{"formula": "ordered In0.75Ga0.25N", "sg": "#121", "case": "H(i)^{0}, 32-atom simulation cell, with respect to the elemental phases", "xc": "DFT (r2SCAN)", "formation enthalpy [eV]": 1.13}
{"formula": "Ti5Mo3", "sg": "#25", "case": "B(i)^{0}, 32-site supercell, μ_Mo at the Mo-rich limit", "xc": "r²SCAN+SOC", "remark": "doubtful: it includes the strain energy of another functional's geometry", "formation enthalpy [eV]": -0.20}
{"formula": "CrAl", "sg": "Fd-3m", "case": "neutral Cr-on-Al antisite, 32-atom cell, Cr-rich", "xc": "MS0", "remark": "doubtful", "formation enthalpy [eV]": -0.22}
{"formula": "HfSeH2", "sg": "#166", "case": "V(H)^{0} (10-fold site), 32-atom simulation cell, with respect to the elemental phases", "xc": "HSE06+D3(BJ)", "remark": "doubtful: it includes the strain energy of another functional's geometry", "formation enthalpy [eV]": 0.90}
{"formula": "InGa4AsSb4", "sg": "#8", "case": "As(Ga)^{0} (site 4 of 4), 30-atom simulation cell, with respect to the elemental phases", "xc": "DFT (LDA)", "remark": "doubtful: it includes the strain energy of another functional's geometry", "formation enthalpy [eV]": 1.22}
{"formula": "MgMnBi2S4Cl2", "sg": "#12", "case": "Cl(i)^{0}, 30-atom simulation cell, with respect to the elemental phases", "xc": "DFT (r2SCAN)", "remark": "not the ground state", "formation enthalpy [eV]": 1.09}
{"formula": "PbCdSn2Te4", "sg": "#10", "case": "Te(Pb)^{0}, 32-atom simulation cell, with respect to the elemental phases", "xc": "DFT (r2SCAN)", "formation enthalpy [eV]": 1.57}
{"formula": "Na4MoN2O2", "sg": "#2", "case": "V(Mo)^{0}, 36-atom simulation cell, with respect to the elemental phases", "xc": "hybrid DFT (HSE06)", "remark": "doubtful", "formation enthalpy [eV]": 6.03}
{"formula": "RbLi2YCl6", "sg": "#148", "case": "V(Li)^{0}, 40-atom simulation cell, with respect to the elemental phases", "xc": "hybrid DFT (HSE06)", "remark": "doubtful: it includes the strain energy of another functional's geometry", "formation enthalpy [eV]": 5.82}
{"formula": "ordered Ta0.375Nb0.625P", "sg": "#1", "case": "V(Nb)^{0} (site 1 of 3), 32-atom simulation cell, with respect to the elemental phases", "xc": "PET-OMat-S (machine-learned potential)", "formation enthalpy [eV]": 3.82}
{"formula": "NbMoSSe3", "sg": "#25", "case": "V(Nb)^{0} (next to 6 Se), 24-atom simulation cell, with respect to the elemental phases", "xc": "HSE06+D3(BJ)", "remark": "doubtful: it includes the strain energy of another functional's geometry", "formation enthalpy [eV]": 5.71}
{"formula": "Co3AuSb12", "sg": "#148", "case": "V(Sb)^{0} (next to 1 Au, 1 Co and 2 Sb), 32-atom simulation cell, with respect to the elemental phases", "xc": "r²SCAN+rVV10", "remark": "doubtful: it includes the strain energy of another functional's geometry", "formation enthalpy [eV]": 1.78}